First-principles data

Compound	Case	Theory	Remark	Result
addition reaction CrO2Cl2 + H2O → CrO(OH)2Cl2 in the gas phase	-	PBE0-D3(BJ)//ωB97X-D3(BJ)	not checked against measurements	activation enthalpy at 298 K relative to the separated reactants on the singlet surface 125.5 kJ/mol
the gas-phase reaction AlMe2(NHiPr) → AlMe2(NH2) + propene	-	PBE0-D3(BJ)	not checked against measurements	ΔH^‡(298 K), single step 291.1 kJ/mol; ΔS‡ (298 K, 1 bar), one step -6 J/(mol K)
gas-phase formation of WClF5 and SiCl3F from WF6 and SiCl4 via ligand exchange	-	PW6B95-D3(BJ)//ωB97X-D3(BJ)	not checked against measurements	activation enthalpy at 298 K relative to the separated reactants on the singlet surface 127.2 kJ/mol
gas-phase reaction SiBr4 + NH3 → SiBr3(NH2) + HBr	-	ωB97M(2)//PBE0-D3(BJ)	not checked against measurements; the barrier from the reactants' complex may be much higher	ΔH‡ (298 K), one step, relative to separated reactants 59.1 kJ/mol
gas-phase reaction Ti(OMe)3(OiPr) → Ti(OH)(OMe)3 + propene	-	ωB97M-V//PBE0-D3(BJ) in PySCF	not checked against measurements	ΔH^‡(298 K), single step 245.9 kJ/mol
gas-phase reaction MoCl5 + HF → MoFCl4 + HCl	-	ωB97M-V//PBE0-D3(BJ)	not checked against measurements; the barrier from the reactants' complex may be much higher	ΔH‡ (298 K), one step, relative to separated reactants 18.3 kJ/mol; single-step activation free energy from separated reactants at 298 K and 1 bar 60 kJ/mol; single-step activation free energy from separated reactants at 500 K and 1 bar 89 kJ/mol; single-step activation free energy from separated reactants at 700 K and 1 bar 117 kJ/mol
the gas-phase reaction H2O + cyclo[NHSiH2NHSiH2] → NH2SiH2NHSiH2OH	second reactant: a molecular model of a silazane ring of two Si; surface modeled: silicon nitride	r2SCAN-D4//ωB97X-D3(BJ)	not checked against measurements; a structure keeps a stray imaginary mode	activation enthalpy at 298 K relative to the separated reactants on the singlet surface 39.7 kJ/mol
gas-phase reaction cyclo[CH(CH2CH3)CH2CH2CH2CH2CH2] → cyclo[C(CH2CH3)CH2CH2CH2CH2CH] + H2	-	RPBE//ωB97M-V	the same calculation in ωB97M-V missed its lab check on main-group barriers	ΔH‡_298 (single step) 402.6 kJ/mol
gas-phase reaction Si(CH3)3(N(CH3)2) + Si(O)(OSiH3)3 → Si(CH2)(CH3)2(N(CH3)2) + Si(OH)(OSiH3)3	second reactant: a molecular model of a non-bridging oxygen, which is an Si-O radical; surface modeled: silica	r2SCAN-D4//ωB97X-D3(BJ)	not checked against measurements	activation enthalpy at 298 K relative to the separated reactants on the doublet surface -48.3 kJ/mol
gas-phase reaction HfCp2(OiPr)2 → HfCp2H(OiPr) + Me2CO	-	ωB97M-V//PBE0-D3(BJ)	not checked against measurements	ΔH^‡(298 K), single step 210.6 kJ/mol; activation Gibbs energy ΔG‡ at 298 K and 1 bar for a single step 213 kJ/mol; activation Gibbs energy ΔG‡ at 500 K and 1 bar for a single step 214 kJ/mol; activation Gibbs energy ΔG‡ at 700 K and 1 bar for a single step 214 kJ/mol
gas-phase reaction Nb(N(CH3)2)5 → NbH(N(CH3)2)4 + CH3NCH2	-	r2SCAN+rVV10//PBE0-D3(BJ)	the same calculation in ωB97M-V missed its lab check on main-group barriers; the saddle lies below the separated products	ΔH‡_298 (single step) 153.2 kJ/mol
gas-phase reaction Mo(NtBu)2(NMe2)2 → Mo(NtBu)2H(NMe2) + MeN=CH2	-	r2SCAN-D4//PBE0-D3(BJ)	not checked against measurements	ΔH^‡(298 K), single step 184.5 kJ/mol
the gas-phase reaction SiF2(CH3)2 → SiF(CH2)(CH3) + HF	-	RPBE//PBE0-D3(BJ)	the same calculation in ωB97M-V missed its lab check on main-group barriers; the saddle lies below the separated products	ΔH‡_298 (single step) 333.9 kJ/mol
gas-phase reaction HfCp2(OiPr)2 → HfCp2(OH)(OiPr) + propene	-	PBE0-D3(BJ)	not checked against measurements	ΔH^‡(298 K), single step 257.4 kJ/mol; ΔS‡ (298 K, 1 bar), one step 11 J/(mol K)
gas-phase abstraction reaction of NbCl5 with CH3 to give NbCl4 and CH3Cl	-	PBE0-D3(BJ)//ωB97X-D3(BJ)	the same calculation in ωB97M-V missed its lab check on activation energies	activation enthalpy at 298 K relative to the separated reactants on the doublet surface 6.5 kJ/mol
gas-phase reaction Si(NHMe)(OMe)3 → SiH(OMe)3 + HN=CH2	-	ωB97M-V//PBE0-D3(BJ)	not checked against measurements	ΔH^‡(298 K), single step 327.8 kJ/mol; activation Gibbs energy ΔG‡ at 298 K and 1 bar for a single step 338 kJ/mol; activation Gibbs energy ΔG‡ at 500 K and 1 bar for a single step 342 kJ/mol; activation Gibbs energy ΔG‡ at 700 K and 1 bar for a single step 346 kJ/mol
the gas-phase reaction Ti(CH3)2Cp2 → TiCp2 + C2H6	-	RPBE//PBE0-D3(BJ)	the same calculation in ωB97M-V missed its lab check on main-group barriers; the products need a change of spin	ΔH‡_298 (single step) 155.1 kJ/mol
gas-phase reaction CrO2Cl2 + NH3 → CrO2Cl(NH2) + HCl	-	ωB97M(2)//PBE0-D3(BJ)	not checked against measurements; the barrier from the reactants' complex may be much higher	ΔH‡ (298 K), one step, relative to separated reactants 78.1 kJ/mol
the gas-phase reaction Mg(Me-amd)2 + H2O → Mg(OH)(Me-amd) + HMe-amd	Me-amd: N,N'-dimethylacetamidinato	r2SCAN-D4//PBE0-D3(BJ)	not checked against measurements; the saddle lies below the separated products; the reactants first form a complex; the barrier from the reactants' complex may be much higher	ΔH‡ (298 K), one step, relative to separated reactants -52.9 kJ/mol
addition reaction OsO4 + HCHO → OsO2(HCOO)(OH) in the gas phase	-	CCSD(T)//ωB97X-D3(BJ)	not checked against measurements; its basis overbinds saddles with such heavy atoms, so the barrier is probably too low	activation enthalpy at 298 K relative to the separated reactants on the singlet surface 102.0 kJ/mol
gas-phase reaction Ge(NEt2)2 → GeH(NEt2) + EtN=CHMe	-	ωB97M-V//PBE0-D3(BJ)	not checked against measurements	ΔH^‡(298 K), single step 134.9 kJ/mol; activation Gibbs energy ΔG‡ at 298 K and 1 bar for a single step 135 kJ/mol; activation Gibbs energy ΔG‡ at 500 K and 1 bar for a single step 134 kJ/mol; activation Gibbs energy ΔG‡ at 700 K and 1 bar for a single step 134 kJ/mol
gas-phase reaction Sb(NEt2)3 → SbH(NEt2)2 + EtN=CHMe	-	PBE0-D3(BJ)	not checked against measurements	ΔH^‡(298 K), single step 241.2 kJ/mol; ΔS‡ (298 K, 1 bar), one step -7 J/(mol K)
gas-phase reaction InMe2(OtBu) → InMe2(OH) + Me2C=CH2	-	ωB97M(2)//PBE0-D3(BJ)	not checked against measurements	ΔH^‡(298 K), single step 250.8 kJ/mol
gas-phase reaction Be(OMe)2 → BeH(OMe) + HCHO	-	PBE0-D3(BJ)	not checked against measurements; the saddle lies below the separated products	ΔH^‡(298 K), single step 222.4 kJ/mol; ΔS‡ (298 K, 1 bar), one step -31 J/(mol K)